| Compound | Space group | Theory | Calculated energy band gap [eV] |
|---|---|---|---|
| IrOI2 | Immm | HSE12s | 0.00 |